* Ta5Hf3 (space group P4/mmm, no. 123): r2SCAN meta-GGA volumetric mass density 15.25 g/cm³, mean distance to the closest neighbouring atom 2.880 Å, a-axis lattice constant 3.382 Å, cell parameter along the c axis 13.71 Å, mean Hf-site bond distance (CN = 8) 3.004 Å
* Sr2AuAl (space group R3m, no. 160): DFT-LDA ΔH_f -0.49 eV/atom
* Fe2CoPd (space group I4/mmm, no. 139): vdW-DF2 cell volume per atom 13.6 Å^3/atom
* C3Si7 (space group Cm, no. 8), (001) in-plane biaxial strain of +1.6%: r2SCAN meta-GGA N(E) within ~0.2 eV of E_F 0.091 states/eV per atom, E_strained − E_unstrained 6.607 meV/atom, mean in-plane normal stress in the tension-positive convention 4.692 GPa
* TaIrCu4 (space group F-43m, no. 216): GGA-PBEsol bulk modulus B_0 238 GPa
* Ca2SnTe3 (space group P-3m1, no. 164): r2SCAN50 calculated electronic band gap 3.56 eV
* SrCu4P3 (space group P4/mmm, no. 123): PET-OMat-S (machine-learned potential) G_Hill 45.86 GPa, VRH Young's modulus 118.5 GPa, elastic tensor component C11 169.2 GPa, elastic tensor component C12 44.55 GPa, elastic tensor component C13 70.37 GPa, elastic tensor component C33 147.8 GPa
* In5GaAlP7 (space group R3m), -2.4% biaxial strain in the (0001) plane: r2SCAN meta-GGA cell volume per atom 23.3 Å^3/atom
* Nb11Ru (space group Immm, no. 71), -3% [010] uniaxial strain: GGA-PBEsol calculated electronic band gap 0.00 eV
* K2SrTa2O7 (space group I4/mmm, no. 139), -3% [110] uniaxial strain: r2SCAN meta-GGA calculated smallest valence-to-conduction band gap at the same k-point 3.085 eV
* HfPt2 (space group I4/mmm): DFT-LDA N(E) within ~0.2 eV of E_F 0.571 states/eV per atom, mean magnitude of the group velocity on the Fermi surface 4.247 10⁵ m/s
* C4H12Sn (space group Pnma, no. 62): HSE06+D3(BJ) electron effective mass m* 0.53 mₑ
* Co2O3 (space group Ia-3, no. 206): AM05 (remark: doubtful: the gap is so narrow that the bands may be crossed or inverted) calculated smallest valence-to-conduction band gap at the same k-point 0.159 eV
* NbO (space group P4/nmm, no. 129): r2SCAN+rVV10 N(E) within ~0.2 eV of E_F 0.700 states/eV per atom, mean magnitude of the group velocity on the Fermi surface 3.389 10⁵ m/s
* Sn3S2Se (space group C2/c, no. 15): GAM ΔH_f -0.30 eV/atom
* SrCaCu2As2 (space group P-3m1, no. 164), +0.75% [0001] uniaxial strain: HSE06 hybrid DFT calculated smallest valence-to-conduction band gap at the same k-point 0.953 eV